DFT results

## Ca5Sn2Bi (I4/mcm)
DFT-r2SCAN results
calculated band gap: 0.2 eV

## monoclinic CoMnSi₂ (P2₁)
r²SCAN with spin–orbit coupling results
μ_orb of Mn (spins ∥ [1 0 0.83]): 0.029 μ_B
μ_orb of Co (spins ∥ [1 0 0.83]): 0.022 μ_B
Mn orbital moment for magnetization along the b axis: 0.017 μ_B

## TaMn3Ni12 (P4/mmm)
r²SCAN with spin–orbit coupling results
orbital moment μL of Ta for spins parallel to the c axis: 0.005 μ_B
orbital moment per Ta atom (M ∥ a): 0.010 μ_B

## rhombohedral VF₃·3H₂O (R3m)
r²SCAN with spin–orbit coupling results
magnetic anisotropy energy density: -0.15 MJ/m³
anisotropy energy E_ani: -0.11 meV per magnetic atom

## tetragonal Ca₂Ni₄RhSb₃ (P4̄m2)
DFT-r2SCAN results
elastic constant C44: 13.9 GPa

## anatase O₂Ti, Kᵢ center, in the growth limit that most favours this defect
r²SCAN with HSE06 band edges results
E_form at the VBM (q = +1): 1.12 eV
E_form at the VBM (q = 0): 4.75 eV

## orthorhombic In₂Se₄Sr (Fddd), Mn_In center, Wyckoff position 32h (0.09, 0.0, 0.95)
r²SCAN+rVV10 with HSE06 band edges results
transition level ε(+/0) measured from the VBM: 0.43 eV
transition level ε(+/0) measured down from the CBM: 2.12 eV
transition level ε(0/-) measured from the VBM: 0.91 eV
transition level ε(0/-) measured down from the CBM: 1.64 eV

## rhombohedral Au₂Pd₁₅Sr₂ (R3̄m)
DFT-r2SCAN results
unsigned quadrupole coupling constant (QCC) of Au: 113 MHz
frequency of the uppermost Au NQR line: 56.4 MHz

## tetragonal CuFePd₆ (P4/mmm)
r²SCAN with spin–orbit coupling results
orbital moment μL of Fe for spins parallel to the c axis: 0.069 μ_B
orbital moment per Fe atom (M ∥ a): 0.061 μ_B

## Pd2AuAl2 (P4/mbm)
DFT-r2SCAN results
principal EFG component Vzz at the Au site: 9.81 ×10²¹ V/m²
electric field gradient asymmetry η at the gold nucleus: 0.00

## orthorhombic Ga₄IrNiSc₂ (Amm2)
DFT-r2SCAN results
principal EFG component Vzz at the Ir site: 9.22 ×10²¹ V/m²
electric field gradient asymmetry η at the iridium nucleus: 0.19

## Ni5IrSe12 (C2/m)
r²SCAN+rVV10 results
principal EFG component Vzz at the Ir site: 12.6 ×10²¹ V/m²
electric field gradient asymmetry η at the iridium nucleus: 0.01
unsigned quadrupole coupling constant (QCC) of Ir: 248 MHz
frequency of the uppermost Ir NQR line: 124 MHz